| Crystal | Space group | Method | Remark | Total magnetic moment per atom [μB/atom] |
|---|---|---|---|---|
| KPdGe | P4/nmm | r2SCAN+rVV10 | - | 0.00 |
| CeNi4Cu | P-6m2 | DFT (r2SCAN) | the magnetic order is undecided | 0.02 |
| hexagonal Laves phase ZrOs2 | - | DFT-PBE | - | 0.00 |
| WOSe2 | P4/nbm | r2SCAN+rVV10 | - | 0.00 |
| Ba2ThC6 | Cmmm | r2SCAN+rVV10 | - | 0.00 |
| Ni3GaAl2 | P-3m1 | DFT (r2SCAN) | - | 0.00 |
| zinc pyrophosphate (Zn2P2O7) | C2/c | DFT (r2SCAN) | - | 0.00 |
| NpAl2Si | P4/mmm | DFT (r2SCAN) | - | 0.00 |
| Sm9S8F11 | Imm2 | DFT (r2SCAN) | 4f moments left out | 0.00 |
| NdNiPbSn | Cmcm | DFT (r2SCAN) | 4f moments left out | 0.00 |
| BaScSi | P4/nmm | r2SCAN+rVV10 | - | 0.26 |
| Lu2ScB3O9 | C2/c | DFT (r2SCAN) | - | 0.00 |